1. GaBP2 (space group P-4m2): SevenNet-0 (machine-learned potential) bulk modulus K 98 GPa
2. trigonal Ti₃Nb₃Al₂C₄ (space group P3m1): PET-OMAD-S (machine-learned potential) bulk modulus K 163 GPa
3. TaVN2 (space group P-6): PET-OMat-S (machine-learned potential) bulk modulus K 302 GPa
4. cubic Co₄Al₃Fe (space group Im3̄m): GGA-PBE bulk modulus K 186 GPa
5. cubic Si₅Ge₃ (space group P4̄3m): GGA-PBEsol bulk modulus K 84 GPa
6. rhombohedral NaLiTaNbO₆ (space group R3): SevenNet-0 (machine-learned potential) bulk modulus K 68 GPa
7. tetragonal BaCoNiAs₂ (space group I4̄m2): SevenNet-l3i5 (machine-learned potential) bulk modulus K 61 GPa
8. monoclinic GaAl₃B₂As₄P₂ (space group Cm): PET-OMat-S (machine-learned potential) bulk modulus K 86 GPa
9. monoclinic K₆Cl₅Br (space group C2/m): GGA-PBEsol bulk modulus K 18 GPa
10. rhombohedral MgCdZn₂O₄ (space group R3m): PBE+D3 bulk modulus K 109 GPa
11. orthorhombic Fe₃Co₄Ni₅ (space group Pmmm): PET-OMat-S (machine-learned potential) bulk modulus K 182 GPa
12. tetragonal ZnCd₂Sb₂P₄ (space group P4̄2m): GGA-PBE bulk modulus K 52 GPa
13. orthorhombic B₃As₂N (space group Cmc2₁): GFN1-xTB (tight binding) bulk modulus K 206 GPa
14. Cd4SSeTe2 (space group Pmm2): PET-MAD-S 1.6+D3(BJ) (machine-learned potential) bulk modulus K 46 GPa
15. TiW2CN2 (space group P-6m2): GGA-PBEsol bulk modulus K 365 GPa
16. EuSnN2 (space group P3m1): PET-OMat-S (machine-learned potential) bulk modulus K 83 GPa